First-principles data

compound, case, method, remark, E_max(proposed path) − E(adsorbed reactant) [eV]
reaction Ru(tmm)(CO)3* → Ru(tmm)(CO)2* + CO* on Ru(0001) precovered with 7.5 H per nm², "1.59 nm² cell, tmm: trimethylenemethane", rev-vdW-DF2, "this method missed its lab check on clean surfaces' barriers; an adsorbed state may be short-lived; no saddle, as the path falls straight to the products", 0.04